Calculated properties

a bilayer of GaSe-type In2SSe (S-In-In-Se from the bottom) in AbbA AbbA stacking (stacking written from the bottom layer up, anion sites capitalized) was studied in r2SCAN+rVV10 (remark: not checked against measurements), where its relative stacking energy (AbbA BccB set to zero) equals 85.23 meV per unit cell, its interlayer spacing d (between the facing atomic planes) equals 3.824 Å and its electrostatic potential difference (vacuum above minus vacuum below) equals 371.6 mV.